Computed values

When orthorhombic Nb1 Si6 Ta2(001) surface (space group C222) (t_film = 13.2 Å) is calculated with vdW-DF-C09, the workfunction is 4.20 eV. We ran r²SCAN on monoclinic Si2 Ti1 Zr1(010) surface (space group P21/m) (t_film = 3.7 Å) and found that its workfunction is 4.04 eV. When Ge substituting for As in a sheet of TaAsBr (14.3% Ge) is calculated with GGA-PBEsol (remark: doubtful), the workfunction is 3.81 eV. We ran r2SCAN+rVV10 on tetragonal C2 Hf1 Ta1(110) surface (space group P4/mmm) (t_film = 11.3 Å) and found that its workfunction is 3.44 eV.